Computed values

Mo(110) with its terrace covered by 5.4 Cl per nm², etch step *MoCl2 + *Cl → MoCl3(g) (the Mo is an adatom, and takes Cl from the terrace), surface area of 1.12 nm² per cell; rev-vdW-DF2//r²SCAN+rVV10 (remark: not checked against measurements; a structure isn't fully relaxed); activation barrier: 0.91 eV; reverse barrier (from the adsorbed products): 0.15 eV
diamond-cubic Ge [Fd-3m], O on Ge's site, charge -1, 1 unpaired electron, O relaxed off the site, like an interstitial beside a vacancy, no free-carrier scattering; HSE06 (partly with r²SCAN force constants) + T-matrix and Boltzmann transport (remark: the same calculation in r2SCAN missed its lab check on dopants that give free carriers; leaves out scattering by the defect's spin or reorientation; rough, as it's largely extrapolated to long waves; from a small supercell, whose images affect the defect strongly; rough, as an atom is too loosely held to be harmonic); lattice thermal conductivity at 300 K (1e21 defects/cm³): 8.44 W/(m K)